Calculated properties

crystal; system; functional; remark; mean length of the stretching bonds [Å]
alpha-cristobalite SiO2 (101) surface carrying 4.9 × 10¹⁴ single silanols/cm²; band of the Si-O stretch of OH bonded to Hf and Si (one mode per cell) at the reacting site after the step Hf-O-H* + Ti(OMe)4 → Hf-O-Ti(OMe)3* + MeOH (earlier: HfCl4 binds at O-H and loses Cl as HCl, then H2O replaces the grafted group's Cl with OH, releasing HCl (three times)), computational cell 1.6 nm² in area; PBEsol; the product may have lower forms; 1.675